We ran r²SCAN on BC8 elemental tin and found that its spin polarisation of the current, negative for the minority spin is 0.0 %. When AgCu4LuS4 (space group P21/c) is calculated with HSE06, the magnetic moment is 0.0 μB per atom. When Be2RuV (space group I4/mmm) (spin-paired calculation) is calculated with r²SCAN, the formation energy is -0.2 eV per atom. We ran r²SCAN on Cs2O6Sr2 (space group P63/m) and found that its density is 3.52 g/cm³, its energy above competing phases is 188 meV/atom and its cohesive energy is 3.77 eV/atom.